First-principles data

r2SCAN on HSE06 geometries gives a monovacancy adjacent to an O interstitial defect in silicon (charge -1, spin 1/2, about C2v symmetry, nucleus: Si with 4 Si at 2.36 to 2.37 Å, 3.97 Å from the atom with the most spin, mean of 2 alike) a net spin within the atom's Voronoi cell of 0.026 electrons.